Computed values

corundum-type vanadium trioxide (R3̄c, #167) | GGA-PBE (remark: doubtful) | mean density of states in a window of roughly ±0.2 eV centred on EF: 0.319 states/eV per atom | spin polarization near the Fermi level: 41.68 %